| compound | system | method | R_Si–C [Å] | center-to-ligand d_min(Si–I) [Å] | longest centre–ligand distance r_max(Si–I) [Å] | smallest C–Si–I valence angle [°] | max. bond angle C-Si-I [°] | minimum I-Si-I angle [°] |
|---|---|---|---|---|---|---|---|---|
| gaseous SiMeI3⁻ | doublet, anion of: triiodo(methyl)silane | ωB97X-D3(BJ) | 1.887 | 2.515 | 2.654 | 97 | 101 | 106 |